We ran r2SCAN+rVV10 on NiRh3Se8 (space group C2/m, no. 12) and found that its colour parameter L* is 76, its a* (CIELAB colour) is -1, its yellowness (b*) is 0.00 and its chroma C* is 1. We ran r²SCAN on Na4OsH6 (space group R-3c, no. 167) and found that its r²SCAN energy gap without spin-orbit interaction is 2.53 eV. When Mg3Zn2In (space group Cmmm) is calculated with r²SCAN, the colour parameter L* is 89, the a* (CIELAB colour) is 4, the yellowness (b*) is -6 and the chroma C* is 7. When Ca3Cu2Ga7 (space group R-3m, no. 166) is calculated with r²SCAN, the average Bader volume of Ca is 14.2 Å3, the average Bader volume of Cu is 15.9 Å3 and the average Bader volume of Ga is 20.9 Å3. We ran r²SCAN on Cu2HfSeS2 (space group C2/m, no. 12) and found that its electron effective mass m_e* along the b direction is 0.39 mₑ, its electron effective mass along a direction 14° from [101] is 1.1 mₑ and its effective mass of electrons at an angle of 27° to the crystallographic c axis is 2.5 mₑ. When BaZn2SnBi (space group P4/nmm, no. 129) is calculated with r2SCAN+rVV10, the ω_p is 4.54 eV, the rms Fermi velocity ⟨v_F²⟩^(1/2) is 9.57 ×10⁵ m/s, the ρλ is 25.9 ×10⁻¹⁶ Ω m², the lowest Drude plasma frequency is 1.36 eV, the largest principal value of ω_p is 5.48 eV and the ρλ product along the best axis is 18.2 ×10⁻¹⁶ Ω m². When Hf3Zr3NiSn2 (space group P-62m) is calculated with r²SCAN, the N(E_F) including spin-orbit coupling is 0.76 per eV per atom. We ran r²SCAN on Nb12CuAl3 (space group Pmmm, no. 47) and found that its V/N is 17.2 Å^3/atom. We ran r2SCAN+U+rVV10 on Ga2VCl8 (space group C2/c) and found that its nearest-neighbour Ga–Cl distance is 2.13 angstrom and its nearest-neighbour V–Cl distance is 2.50 angstrom. When Rb3CaCe2Se6 (space group C2/m, no. 12) is calculated with r2SCAN+rVV10, the magnetization M is 0.00 μB/atom. When CeGdCu2O2Te2 (space group P4mm, no. 99) is calculated with r²SCAN, the nearest-neighbour Gd–O distance is 2.31 angstrom, the nearest-neighbour Ce–O distance is 2.37 angstrom and the nearest-neighbour Cu–Te distance is 2.64 angstrom. When CoBr2·2H2O (space group C2/m) is calculated with r2SCAN+U+rVV10, the ΔE to next VB (same spin) is 0.46 eV.